First-principles data

CuY5 (C2/m) by r²SCAN => calculated energy gap 0.0 eV
Sn2MgO5 (Cmcm) by r²SCAN => band-gap shift per unit pressure 40.4 meV/GPa, calculated ∂Eg/∂(ln V) -6.17 eV, calculated change in the smallest direct energy gap per unit volumetric strain -6.60 eV, bulk modulus B 152 GPa